zinc-blende InP, Er incorporated on the In sublattice; HSE06; single stable charge state of the dopant 0.00 e
rhombohedral Bi2Te3 [R-3m], B on Bi's site; HSE06 (remark: a further charge may be stable; this method missed its lab check); single stable charge state of the dopant 0.00 e
3C-SiC [F-43m, cubic], Zr-for-Si substitution (ZrSi); HSE06; single stable charge state of the dopant 0.00 e
ZB GaAs, Ar in an interstitial position (Ar_i); HSE06 (remark: a lower state may be missing; this method missed its lab check); single stable charge state of the dopant 0.00 e
zinc blende BP, As-for-P substitution (AsP); DD-RSH-CAM; single stable charge state of the dopant 0.00 e
beta-Si3N4, K in an interstitial position (K_i); HSE06 (remark: the carriers may be the host's own; a lower state may be missing; a further charge may be stable; this method missed its lab check); single stable charge state of the dopant 1 e
CuAu-I Ga0.5Al0.5As, Er-for-Ga substitution (ErGa), an ordered alloy; HSE06; single stable charge state of the dopant 0.00 e
anosovite-type Ta3N5, Nb-for-Ta substitution (NbTa), on the 8f site with 6 N neighbours at a mean 2.09 Å; r2SCAN with HSE06 band edges (remark: a lower state may be missing); single stable charge state of the dopant 0.00 e